Simulation summary

## NbPd2Al (P4/mmm)
MS-B86bl results
formation energy: -0.69 eV/atom

## orthorhombic Al2PtIr (Cmme)
r²SCAN results
formation energy: -0.91 eV/atom

## LaPdGe2Sn (I4mm)
PET-OMat-S (machine-learned potential) results
formation energy: -0.63 eV/atom

## monoclinic Au6Sb3TeSe2 (Cm)
r²SCAN results
formation energy: -0.02 eV/atom

## tetragonal Al2Cu2Pd2TiTa (P-4m2)
WC results
remark: doubtful: it includes the strain energy of another functional's geometry
formation energy: -0.44 eV/atom

## cubic Cu4ScMg (F-43m)
SevenNet-l3i5 (machine-learned potential) results
formation energy: -0.23 eV/atom

## rhombohedral ZnHg3Se2Te2 (R3m)
PET-OMat-S (machine-learned potential) results
formation energy: -0.24 eV/atom

## triclinic Sn4Al2O11 (P-1)
HSE06+D3(BJ) results
formation energy: -2.08 eV/atom